Simulation summary

## IrSbS(010) surface (Pca21)
r2SCAN+rVV10 results
IP: 5.56 eV

## thallium indium sulfide (TlIn5S6) (P21/m), (101) surface
DFT-r2SCAN results
IP: 5.60 eV